Simulation summary

crystal & space group & system & theory & remark & result \\
\hline
CoNi$_4$Cu$_3$ intermetallic & P2/m & +1% (001) biaxial strain & DFT-HSE06 & - & theoretical band gap 0.0 eV \\
C15 Co$_2$Nb & - & uniaxial strain ε = -3.6% along [111] & DFT-r2SCAN & doubtful & energy relative to the unstrained cell 20.10 meV/atom \\
Cd$_4$PbS$_3$Se$_2$ & Imm2 & - & DFT (LDA) & - & theoretical band gap 0.7 eV \\
strontium carbide Sr$_3$C & Cmme & external pressure of 2 GPa & DFT-r2SCAN & - & volume 33 Å³/atom \\
C12H12Br2Cl2AuN2 & P-1 & - & optB88-vdW & - & density of states within about 0.4 eV of the Fermi level 0.091 states/eV per atom \\
ordered SrSn$_{0.5}$Ge$_{0.5}$O$_3$ & C2/m & - & DFT-r2SCAN & doubtful & hole mass (harmonic mean over directions) 1.147 m_e \\
Mg4Ir8Al3Si & Pm-3m & - & SevenNet-l3i5 (machine-learned potential) & - & formation energy -0.7 eV/atom \\
zirconium oxide ZrO$_2$ & P4$_2$/nmc & applied [001]–[110] shear of +2.25% & DFT-PBEsol & - & mean electron effective mass 0.76 m_e \\
Ba$_2$PtPdPb$_4$ intermetallic & Amm2 & - & DFT-r2SCAN & - & formation energy -0.7 eV/atom \\
W$_2$ZrS$_4$Se$_2$ & P$\bar{3}$m1 & - & rev-vdW-DF2 & - & volume 20 Å³/atom \\
Nb$_2$W$_3$Ni intermetallic & C2 & external pressure of 8 GPa & HSE12s & - & density of states within about 0.2 eV of the Fermi level 0.765 states/eV per atom \\
chromium nitride CrN$_2$ & P$\bar{6}$m2 & - & PBEsol+DMFT & - & theoretical band gap 0.7 eV \\
MnAu3In & P21/m & - & SevenNet-0 (machine-learned potential) & - & volume 18 Å³/atom \\
zinc chromium oxide ZnCrO$_2$ & Cmmm & - & PET-OMat-S (machine-learned potential) & doubtful: it relaxed to a cell whose proportions differ from the given one's by over 8% & shear modulus (Hill average) 57.30 GPa; Young's modulus (Hill average) 148.6 GPa; highest zone-centre vibration of the computed cell 515.3 cm⁻¹; Poisson's ratio (Hill average) 0.296; longitudinal speed of sound in a polycrystal 5.936 km/s; transverse speed of sound in a polycrystal 3.193 km/s \\
Na3ReH6 & Fm-3m & - & SCAN+rVV10 & - & volume 11 Å³/atom \\
CuInGe2O6 & R3 & - & MACE-MPA-0 (machine-learned potential) & - & shear modulus (Hill average) 56.64 GPa; Young's modulus (Hill average) 149.0 GPa; elastic constant C11 285.5 GPa; elastic constant C12 129.0 GPa; elastic constant C13 71.94 GPa; elastic constant C33 162.8 GPa \\